Simulation summary

compound & system & theory & remark & result \\
\hline
gaseous ZrCl2(hmds) & name: (bis(trimethylsilyl)amido)dichlorozirconium & ωB97M-V//ωB97X-D3(BJ) & not checked against measurements & adiabatic electron affinity EA_ad 1.09 eV \\
gaseous Ru(CO)4(NCMe) & name: (acetonitrile)tetracarbonylruthenium & PBE0-D3(BJ)//ωB97X-D3(BJ) & not checked against measurements; the ion may have a lower form & adiabatic electron affinity (optimised anion fragmented but still loosely held together) 1.46 eV \\
gaseous W(CO)3(NCMe) & name: (acetonitrile)tricarbonyltungsten & ωB97M-V//ωB97X-D3(BJ) & not checked against measurements & EA_ad (rearranged anion structure) 2.11 eV \\
gaseous BH2(OH2) & name: aquadihydridoboron & PBE0-D3(BJ)//ωB97X-D3(BJ) & not checked against measurements; the neutral has a lower form; this method's vertical and adiabatic electronic energies are in an impossible order, so at least one is poor & adiabatic electron affinity (optimised anion fragmented but still loosely held together) 3.30 eV \\